DFT results

| Crystal | System | Functional | Result |
|---|---|---|---|
| Al-terminated Al₃Ta(110) slab with Cl substituted at one Al site 5.3 Å below the surface | - | rev-vdW-DF2 | height h of Cl above the top atoms of the bare surface -5.28 Å; off-centre displacement of the chlorine atom 0.45 Å; shortest Cl–Ta distance 2.52 Å; shortest Cl–Al distance 2.73 Å; net Bader charge of Cl -0.94 e; maximum relaxation distance of any host atom 0.22 Å |
| Cl_Si defect in the topmost plane of the Si-terminated (101̄2) surface of TaSi₂ | Cl moves off-site on relaxation | rev-vdW-DF2 | height h of Cl above the top atoms of the bare surface 0.86 Å; off-centre displacement of the chlorine atom 1.67 Å; shortest Cl–Ta distance 2.50 Å; net Bader charge of Cl -0.62 e; maximum relaxation distance of any host atom 0.16 Å |
| Si-terminated NiSi₂(111) slab with Cl substituted at one Si site 4.6 Å below the surface | - | rev-vdW-DF2 | height h of Cl above the top atoms of the bare surface -4.03 Å; off-centre displacement of the chlorine atom 0.58 Å; shortest Cl–Ni distance 2.34 Å; shortest Cl–Si distance 2.61 Å; net Bader charge of Cl -0.56 e; maximum relaxation distance of any host atom 0.20 Å |
| Cl in place of one Al atom 4.3 Å below the Al/Rh-terminated RhAl(110) surface | - | rev-vdW-DF2 | height h of Cl above the top atoms of the bare surface -4.23 Å; off-centre displacement of the chlorine atom 0.08 Å; shortest Cl–Rh distance 2.55 Å; shortest Cl–Al distance 3.00 Å; net Bader charge of Cl -0.44 e; maximum relaxation distance of any host atom 0.08 Å |
| Cl_Sc in Al₃Sc(111) (Al/Sc-terminated, site depth 2.6 Å) | Cl moves off-site on relaxation | rev-vdW-DF2 | height h of Cl above the top atoms of the bare surface -1.58 Å; off-centre displacement of the chlorine atom 1.24 Å; shortest Cl–Al distance 2.52 Å; shortest Cl–Sc distance 2.82 Å; net Bader charge of Cl -1.06 e; maximum relaxation distance of any host atom 0.62 Å |
| Cl_W defect 3.1 Å beneath the Si-terminated surface of tetragonal WSi₂(112) | Cl moves off-site on relaxation | rev-vdW-DF2 | height h of Cl above the top atoms of the bare surface -2.70 Å; off-centre displacement of the chlorine atom 0.98 Å; shortest Cl–Si distance 2.34 Å; net Bader charge of Cl -0.92 e; maximum relaxation distance of any host atom 0.74 Å |